Simulation summary

## hydrogenated amorphous silicon carbide (a-SiC:H, 42 at.% H, Si$_{40}$C$_{44}$H$_{60}$ cell), reaction Si-Si + CH3OH → Si-OCH3 + H-Si of one molecule with one Si-Si bond, at one representative 2.47 Å bond, attacked Si coordinated to 3 C and 1 Si, leaving Si coordinated to 3 C and 1 Si at 94°, 119° and 126° to that bond
r2SCAN on r2SCAN+rVV10 geometries results
remark: barely checked against measurements; the glass is a bond-switching model; probably about 0.2 eV too low, to judge by coupled cluster on molecules
E$_{TS}$ (vs. free gas + empty glass): 3.30 eV
reaction barrier measured from the molecule's most stable state beside the bond: 0.90 eV

## amorphous phase of MgSiO$_3$, reaction Mg-O + NH3 → Mg-NH2 + H-O of one molecule with one Mg-O bond, for cleavage of one typical Mg–O bond of length 2.09 Å, Mg center bound to 5 O, departing O bound to 1 Si and 3 Mg, angles at O of 91°, 95° and 104° to the bond
r2SCAN on r2SCAN+rVV10 geometries results
remark: barely checked against measurements; a learned potential made the glass; other bonds change too; probably about 0.2 eV too low, to judge by coupled cluster on molecules; the search is unsure in glasses with a metal; a higher saddle may lie on the way
E$_{TS}$ (vs. free gas + empty glass): 2.70 eV

## β-Si$_3$N$_4$(0001) with surface group densities of 6.0 nm⁻² for NH$_2$ and 6.0 nm⁻² for NH, etch step (*N)2(*NH)Si(OH) + HCl(g) → (*N)2(*NH)SiCl + H2O(g) (HCl replacing OH), 1.50 nm² supercell
HSE06-D3(BJ)//r2SCAN+rVV10 results
remark: r2SCAN+rVV10 missed its lab check on barriers; a higher saddle may lie on the way
ΔE$_{TS}$ vs. isolated reactants: 1.44 eV
backward activation energy E$_a$,b (adsorbed products as reference): 1.67 eV

## amorphous Hf2Si2O5N2, reaction Si-O + H2 → Si-H + H-O of one molecule with one Si-O bond, at one 1.63 Å bond picked as typical, with the attacked Si bonded to 1 O and 3 N, and the leaving O to 2 Si at an angle of 132° to the bond
r2SCAN on r2SCAN+rVV10 geometries results
remark: barely checked against measurements; a learned potential made the glass; probably about 0.2 eV too low, to judge by coupled cluster on molecules; the search is unsure in glasses with a metal; the highest of 2 saddles; the attacked bond doesn't fully break; a higher saddle may lie on the way; the search may have missed a lower form
E$_{TS}$ (vs. free gas + empty glass): 2.45 eV
reaction barrier measured from the molecule's most stable state beside the bond: 2.55 eV

## H-covered Si(110) with one adatom bound to each topmost Si, etch step (*Si)(*SiH)2Si• + FNO(g) → (*Si)(*SiH)2SiF + NO(g) (the dangling bond taking F from FNO), 1.25 nm² supercell
rev-vdW-DF2//r2SCAN+rVV10 results
remark: r2SCAN+rVV10 missed its lab check on barriers; other bonds change too; semilocal DFT tends to lower or remove radicals' barriers
ΔE$_{TS}$ vs. isolated reactants: -1.10 eV

## amorphous phase of GeO$_2$, reaction Ge-O + HCl → Ge-Cl + H-O of one molecule with one Ge-O bond, for one representative 1.74 Å Ge–O bond, attacked Ge coordinated by 4 O, leaving O by 2 Ge, Ge–O–Ge angle 126°
PBE0-D3(BJ) on r2SCAN+rVV10 geometries results
remark: barely checked against measurements; a learned potential made the glass; probably about 0.2 eV too low, to judge by coupled cluster on molecules; the highest of 2 saddles; the attacked bond doesn't fully break
E$_{TS}$ (vs. free gas + empty glass): 0.84 eV
reaction barrier measured from the molecule's most stable state beside the bond: 0.98 eV

## SiBCN glass (H atomic fraction 8%, model stoichiometry Si$_{28}$B$_{24}$N$_{54}$C$_8$H$_{10}$), reaction B-C + CH3OH → B-OCH3 + H-C of one molecule with one B-C bond, for a single 1.53 Å bond selected for its low transition-state energy, attacked B coordinated by 2 N and 1 C, leaving C by 2 B and 2 Si at 86°, 113° and 129° to that bond
PBE0-D3(BJ) on r2SCAN+rVV10 geometries results
remark: barely checked against measurements; the glass is a bond-switching model; this glass's gap and easiest reactions may be those of defects; probably about 0.2 eV too low, to judge by coupled cluster on molecules
E$_{TS}$ (vs. free gas + empty glass): 1.03 eV
reaction barrier measured from the molecule's most stable state beside the bond: 1.47 eV

## H-covered InN(0001) with a 2×2 N-adatom reconstruction, reaction CH3(g) + H* → CH4(g) (abstraction by a radical) at a surface N adatom, surface cell area 1.30 nm²
rev-vdW-DF2//r2SCAN+rVV10 results
remark: r2SCAN+rVV10 missed its lab check on barriers; a higher saddle may lie on the way; the barrier may be largely the molecule's release from another site
energy of the transition state above the separated reactants: 0.11 eV
energy barrier of the reverse surface reaction, from adsorbed products: 0.26 eV

## a-SiO$_2$ with OH:Si = 1:6 (Si$_{36}$O$_{75}$H$_6$ cell), reaction Si-OH + CH3OH → Si-OCH3 + H2O of one molecule with one Si-OH bond, one site selected for low TS energy, d(Si–O) = 1.61 Å, ∠Si–O–H = 120°, attacked Si with 4 O neighbors, leaving O with 1 H and 1 Si
rev-vdW-DF2 on r2SCAN+rVV10 geometries results
remark: barely checked against measurements; the glass is a bond-switching model; probably about 0.2 eV too low, to judge by coupled cluster on molecules
E$_{TS}$ (vs. free gas + empty glass): 0.42 eV
reaction barrier measured from the molecule's most stable state beside the bond: 0.88 eV

## carbon-bridged OSG (SiCOH) with bridging CH$_2$:O = 1:3 (model Si$_{32}$C$_{16}$O$_{48}$H$_{32}$), reaction Si-O + CH3OH → Si-OCH3 + H-O of one molecule with one Si-O bond, lowest value found among bonds of this type
r2SCAN on r2SCAN+rVV10 geometries results
remark: barely checked against measurements; the glass is a bond-switching model; probably about 0.2 eV too low, to judge by coupled cluster on molecules
E$_{TS}$ (vs. free gas + empty glass): 1.12 eV

## amorphous phase of Nb$_2$O$_5$, reaction Nb-O + NH3 → Nb-NH2 + H-O of one molecule with one Nb-O bond, one site chosen for a low-lying TS, d(Nb–O) = 1.84 Å, ∠Nb–O–Nb = 132°, 5 O on the attacked Nb, 2 Nb on the leaving O
rev-vdW-DF2 on r2SCAN+rVV10 geometries results
remark: barely checked against measurements; a learned potential made the glass; other bonds change too; probably about 0.2 eV too low, to judge by coupled cluster on molecules; the search is unsure in glasses with a metal
E$_{TS}$ (vs. free gas + empty glass): -0.08 eV
reaction barrier measured from the molecule's most stable state beside the bond: 1.20 eV

## Ge(111), with one H on each top Ge atom, etch step (*Ge)2GeI2 + I(g) → (*Ge)GeI3 + *Ge• (I• breaking the Ge-Ge back bond; once the site has reacted with 1 HI), 1.25 nm² cell
HSE06-D3(BJ)//r2SCAN+rVV10 results
remark: this method missed its lab check on barriers; its electronic state is in doubt; semilocal DFT tends to lower or remove radicals' barriers; without the halogen atom's spin-orbit coupling
ΔE$_{TS}$ (relative to the separated reactants): -0.21 eV

## fluorinated In$_2$O$_3$(111) surface of the bixbyite phase at a F coverage of 3.4 nm⁻², ligand transfer F* + GaCl3 → Cl* + GaFCl2, which hands Cl to a top In atom (originally bonded to 3 O and 3 F), surface unit cell of 1.78 nm²
rev-vdW-DF2//r2SCAN+rVV10 results
remark: r2SCAN+rVV10 missed its lab check on barriers; a higher saddle may lie on the way
ΔE$_{TS}$ (relative to the separated reactants): -0.39 eV
transition-state energy relative to the adsorbed products: 1.45 eV

## amorphous phase of Al$_2$SiO$_5$, reaction Si-O + H2 → Si-H + H-O of one molecule with one Si-O bond, for one 1.57 Å Si–O bond chosen for a low-energy transition state, attacked Si bonded to 4 O, leaving O bonded to 1 Si and 1 Al with a bond angle of 121°
r2SCAN+rVV10 results
remark: barely checked against measurements; a learned potential made the glass; other bonds change too; probably about 0.2 eV too low, to judge by coupled cluster on molecules; the search is unsure in glasses with a metal; the attacked bond doesn't fully break
E$_{TS}$ (vs. free gas + empty glass): 1.67 eV
reaction barrier measured from the molecule's most stable state beside the bond: 1.56 eV

## amorphous Si4O5N2, reaction Si-N + H2 → Si-H + H-N of one molecule with one Si-N bond, lowest found in a search over such bonds
rev-vdW-DF2 on r2SCAN+rVV10 geometries results
remark: barely checked against measurements; a learned potential made the glass; probably about 0.2 eV too low, to judge by coupled cluster on molecules
E$_{TS}$ (vs. free gas + empty glass): 1.37 eV

## porous OSG (SiCOH) network of composition Si$_{27}$C$_{18}$O$_{45}$H$_{54}$ with three Si atoms for every two methyl groups, reaction Si-CH3 + H2S → Si-SH + CH4 of one molecule with one Si-CH3 bond, for one 1.84 Å Si–C bond selected for low transition-state energy, attacked Si coordinated by 3 O and 1 C, leaving C by 3 H and 1 Si, at 111°, 111° and 112° to the breaking bond
rev-vdW-DF2 on r2SCAN+rVV10 geometries results
remark: barely checked against measurements; the glass is a bond-switching model; probably about 0.2 eV too low, to judge by coupled cluster on molecules
E$_{TS}$ (vs. free gas + empty glass): 2.06 eV
reaction barrier measured from the molecule's most stable state beside the bond: 2.38 eV